First-principles data

r2SCAN+rVV10 gives a short-circuited Ru(0001)/Hf0.5Zr0.5O2(111)/Ru(0001) capacitor with a polar Pca2_1 film (6 cation planes thick, ordered alloy, hcp Ru strained to fit the film, abrupt single-domain model, polarization counted from cubic fluorite, with Y in place of all the outermost cations and 1/2 O removed for each outermost cation at its top interface, polarized away from the top interface, at the interface that the polarization points toward) (remark: not checked against measurements) an areal number density of film Hf to electrode Ru contacts of 13.3 per nm², a shortest Hf(film)–Ru(electrode) distance of 3.02 Å and a ⟨d⟩ of Hf(film)–Ru(electrode) contacts of 3.32 Å.